Computed values

When PbB2Se4 (space group P2_1/c, monoclinic) is calculated with DD-RSH-CAM with spin-orbit coupling, the calculated E_g^dir − E_g (DD-RSH-CAM) is 0.34 eV.